Simulation summary

* TiPtSi in Pnma, (001) surface, 11.1 Å film: DFT-PBE surface energy 2.24 J/m²
* Co$_{2}$Fe$_{2}$Mn in C2/m: PET-OMat-S (machine-learned potential) (remark: without LO-TO splitting) highest zone-center phonon 296 cm⁻¹
* VTaSe4 in P-6m2, neutral Se vacancy (next to 3 Ta), 24-atom cell: PBE+D3(BJ) density of states within about 0.4 eV of the Fermi level 0.416 states/eV per atom, spin polarisation near the Fermi level -17.93 %, net spin moment of the cell 3.586 μB, largest spin moment on one atom 0.893 μB
* PdSeTe in C2/m: SevenNet-l3i5 (machine-learned potential) formation energy -0.32 eV per atom
* ordered ZrGe$_{0.5}$Si$_{1.5}$N$_{4}$ in C2/m: DFT-PBE density 5.034 g/cm³, mean distance to the nearest neighbour 1.893 Å, lattice constant a 10.23 Å, lattice constant b 5.966 Å, lattice constant c 5.942 Å, β of the conventional cell 124.8 °
* PtCu in P-6m2: optB88-vdW calculated band gap 0.00 eV
* Hf2N2O in I4/mmm, (101) surface, 3.7 Å film: PW91 (remark: doubtful: it includes the strain energy of another functional's geometry) surface energy 0.97 J/m²
* ordered In$_{0.5}$Ga$_{0.5}$S$_{0.5}$Se$_{0.5}$ in P3m1, nanosheet, 1 monolayer: PBE+D3 (remark: doubtful) electron affinity 4.59 eV